[HSE06] LiRbH₂Br₂Cl₂ [C2, #5], -1.2% uniaxial strain along [010]: computed band-gap energy = 5.62 eV
[r2SCAN0] GaNa₂H₅ [P4/mmm, #123]: computed band-gap energy = 2.27 eV